- pristine TiN(100), reaction [C2H5S]* + Ru(EtCp)2 → EtCp* + [C2H5S]Ru(EtCp) (Ru(EtCp)2 = bis(ethylcyclopentadienyl)ruthenium) at a full inhibitor layer of diethyl disulfide (bound by Et2S2 → 2 C2H5S*; 2.8 per nm²), less one molecule per cell,, slab cell with a surface area of 1.78 nm²: r²SCAN+rVV10 (remark: not checked against measurements; from a constrained structure, not a true saddle; the constraint may raise the top) transition-state energy relative to the separated reactants 1.90 eV, ΔE‡ (from the adsorbed state) 2.69 eV
- pristine W(110), reaction W(CO)6 → W(CO)5* + CO* at a full inhibitor layer of butanethiol (bound by BuSH → C4H9S* + ½ H2; 6.1 per nm²), less one molecule per cell,, slab cell with a surface area of 1.48 nm²: r²SCAN+rVV10 (remark: not checked against measurements; a structure isn't fully relaxed; the reference layer relaxed to a lower form; the top may be a constrained point on the way into the layer; the true top may be higher) transition-state energy relative to the separated reactants 1.92 eV, change in transition-state energy on inhibition, inhibited minus uninhibited, most favourable site on each surface 7.35 eV
- pristine Cu(111), reaction Ru(EtCp)(dmpd) → C14H19Ru* + H* (by C-H scission; Ru(EtCp)(dmpd) = (2,4-dimethylpentadienyl)(ethylcyclopentadienyl)ruthenium) at a full inhibitor layer of acetylacetone (enol) (bound by Hacac → C5H7O2* + ½ H2; 2.7 per nm²), less one molecule per cell,, slab cell with a surface area of 1.48 nm²: optB88-vdW//r²SCAN+rVV10 (remark: not checked against measurements; the inhibitors move aside, over an unknown barrier) transition-state energy relative to the separated reactants 0.48 eV, ΔE‡ (from the adsorbed state) 1.79 eV, change in transition-state energy on inhibition, inhibited minus uninhibited, most favourable site on each surface 0.30 eV, reaction energy to the adsorbed products, relative to the separated reactants -0.33 eV
- pristine Ru(0001), reaction [C5H6O2]H* + CoCp2 → [C5H6O2]Co(C5H5)* + CpH (CoCp2 = bis(cyclopentadienyl)cobalt) at a full inhibitor layer of acetylacetone (enol) (bound by Hacac → C5H7O2* + ½ H2; 2.5 per nm²), slab cell with a surface area of 1.57 nm²: r²SCAN+rVV10 (remark: not checked against measurements) transition-state energy relative to the separated reactants 1.12 eV, ΔE‡ (from the adsorbed state) 2.01 eV, reaction energy to the adsorbed products, relative to the separated reactants 0.13 eV, reaction energy between isolated reactants and isolated products 0.64 eV
- amorphous HfO2 with 6.7 OH per 100 Å² of surface, reaction O-H* + MoCl5 → O-MoCl4* + HCl at a full inhibitor layer of bis(dimethylamino)dimethylsilane (bound by SiMe2(NMe2)2 + H* → SiC4H12N* + C2H7N; 1.7 per nm²), less one molecule per cell,, slab cell with a surface area of 1.19 nm²: optB88-vdW//r²SCAN+rVV10 (remark: not checked against measurements; an unconfirmed saddle; one patch of a glass that a learned potential made) transition-state energy relative to the separated reactants -1.43 eV, change in transition-state energy on inhibition, inhibited minus uninhibited, most favourable site on each surface 0.46 eV
- amorphous SiO2 with 4.1 OH per 100 Å² of surface, reaction O-[C3H9Si]* + Co(iPr-amd)2 → O-Co(iPr-amd)* + [C3H9Si]iPr-amd (Co(iPr-amd)2 = bis(N,N'-diisopropylacetamidinato)cobalt) at a full inhibitor layer of (dimethylamino)trimethylsilane (bound by SiMe3(NMe2) + H* → SiC3H9* + C2H7N; 2.8 per nm²), less one molecule per cell,, slab cell with a surface area of 1.45 nm²: optB88-vdW//r²SCAN+rVV10 (remark: not checked against measurements; a higher saddle may lie on the way; an unconfirmed saddle; one patch of a glass that a learned potential made; the slab has a lower form) transition-state energy relative to the separated reactants 2.20 eV, ΔE‡ (from the adsorbed state) 3.41 eV